First-principles data

Q: What does B2GP-PLYP-D3(BJ)//ωB97X-D3(BJ) give for the gas-phase EI fragmentation CF3OCF=CF2 + e⁻ → [F]⁺ + CF2OCFCF2 + 2e⁻ (parent molecule: perfluoro(methyl vinyl ether)) (remark: this method's mean absolute error is over its lab check's limit)?
A: The thermochemical threshold energy at 0 K is 22.69 eV.

Task: estimate the PBEsol on rescaled r2SCAN geometries result for brittle cleavage along a (111) sheet of Ge solutes occupying Al lattice sites in Al (#225) (Γ_Ge = 3.63 nm⁻² (1 per 4 primitive 2D cells), cell charge q = 0, cleaved between atomic planes spaced by 2.30 Å) (remark: the same calculation in r2SCAN missed its lab check).
Answer: change in the relaxed work of separation per Ge atom (its segregation energy from the crystal to the new surface, negative if it embrittles) -0.30 eV and relative change in the relaxed work of separation (from the pure crystal's) -8.8 %

Q: What does r2SCAN+rVV10 give for a free-standing (110) film of 5 cation layers cut from α-PbO2-type (Pbcn) TiO2 (indexed on a 4.5 × 5.5 × 4.9 Å cell, bare) (remark: the same calculation in HSE06 missed its lab check; the k-mesh can miss a band edge)?
A: The ionisation energy (from the bulk band edge, mean of both faces) is 7.52 eV.

Task: estimate the r2SCAN+rVV10//rev-vdW-DF2 result for CF3C(O)CC(CF)O adsorbed on the Al-terminated θ-CuAl2(001) surface (remark: the same calculation in rev-vdW-DF2 missed its lab check; the surface itself rearranges; some starts fell apart, so it may be short-lived).
Answer: formation energy (against H2O(g), CH4(g), HF(g) and H2(g)) 8.18 eV

Task: estimate the r2SCAN result for Ti on Si's site next to interstitial H in β-Si3N4 (P63/m) (charge +1, C1 symmetry).
Answer: bond length H-N (at the defect) 1.071 Å, distance H···N (to the nearest acceptor that the defect's H faces) 1.643 Å and net spin moment 0 μB

Task: estimate the HSE06 (partly with r2SCAN force constants) + T-matrix and Boltzmann transport result for Sb on the Ga site (Sb_{Ga}) in β-Ga2O3 (#12) (octahedral Ga position, charge q = 0, defect density 1e20 cm⁻³) (remark: the same calculation in r2SCAN missed its lab check).
Answer: mean phonon-defect scattering rate from the force-constant change alone (1.5 THz) 4.6 ns⁻¹, mean phonon-defect scattering rate from the force-constant change alone (2 THz) 80 ns⁻¹, mean phonon-defect scattering rate from the force-constant change alone (3 THz) 52 ns⁻¹, mean phonon-defect scattering rate from the force-constant change alone (4 THz) 81 ns⁻¹ and mean phonon-defect scattering rate from the force-constant change alone (6 THz) 64 ns⁻¹

Q: What does HISS + transition-state theory with a kT/h prefactor give for missing O atom near the interface of amorphous HfO2 with amorphous InGaZnO4 (1.5 Å into the amorphous HfO2 from interface 2, total charge +1, reaction: H in the O vacancy → the vacancy + H on a nearby anion) (remark: one path at one site in one model; not checked against measurements)?
A: The log10 of the zero-point-corrected forward rate per second (at 125 °C) is -2.2, the log10 of the zero-point-corrected forward rate per second (at 400 °C) is 4.2, the log10 of the zero-point-corrected reverse rate per second (at 125 °C) is 2.6 and the log10 of the zero-point-corrected reverse rate per second (at 400 °C) is 7.0.

Task: estimate the r2SCAN ΔSCF on r2SCAN+rVV10 geometries result for a surface Ta atom (bonded to 5 N, and to O of the adsorbate; 0.6 Å below the adsorbate-free surface's top heavy atom; one of 2 alike) beside intact adsorbed acetic acid on bare cubic TaN(100), distorted (coverage 0.65 per nm²) (remark: its lab check passed, but had no case like this; the thin slab distorts; the surface is metastable, as it has a lower form; the slab is probably too thin, so it may be 0.4 eV off; its calibration, in a metal, may not carry over; at best metastable, as a reacted form is lower).
Answer: core-level Ta 4f7/2 binding energy (from the Fermi level, calibrated to one measured line) 23.97 eV

Task: estimate the rev-vdW-DF2 result for H atom transfer from adsorbed C2H5 to the Al-terminated Al3Ta(110) surface, leaving CH3CH* (remark: not checked against measurements).
Answer: reaction energy (each species adsorbed separately) 0.60 eV

Task: estimate the r2SCAN+rVV10 result for a Cl atom (in Cl4Mo; bonded to Mo; one of 2 alike) of the adsorbed product of the step MoCl5 → MoCl4* + Cl* on clean α-Al2O3(0001) surface (adsorption density 0.73 nm⁻²) (remark: the product may have lower forms).
Answer: bond length Cl-Mo 2.33 Å and height above the adsorbate-free surface's top heavy atom 2.5 Å

Q: What does r2SCAN give for interstitial Hf (Hf_{i}) in monoclinic HfO2 (#14) (total magnetization (μB): 0 for q = +2, 1 for q = +1)?
A: The mass-weighted displacement ΔQ between the charge states (+2/+1) is 2.54 amu^½ Å and the largest displacement of an atom between the charge states (+2/+1) is 0.12 Å.

Task: estimate the PBEsol + Boltzmann transport with a constant relaxation time result for NaAlGe (P4/nmm) (r2SCAN structure) (remark: the same calculation in r2SCAN missed its lab check on Hall coefficients for a constant mean free path; so anisotropic that a polycrystal's value can lie far from the mean).
Answer: ordinary weak-field Hall coefficient at 295 K (negative if electron-like) (field along a) 58.4 ×10⁻¹⁰ m³/C, ordinary weak-field Hall coefficient at 295 K (negative if electron-like) (field along c) -5.09 ×10⁻¹⁰ m³/C and ordinary weak-field Hall coefficient at 295 K (negative if electron-like) (averaged over directions) 37.2 ×10⁻¹⁰ m³/C